First-principles data

We ran r2SCAN+rVV10 on one Al adatom at the A step of Ag(111), the step with a square microfacet (remark: the adatom is metastable, as it's lower once it enters or rearranges the surface) and found that its nearest-neighbor Ag distance at the step foot is 2.60 Å, its Bader partial charge at the base of the step is 0.94 e and its unsigned Hirshfeld atomic spin moment at the foot of the step is 0.00 μ_B.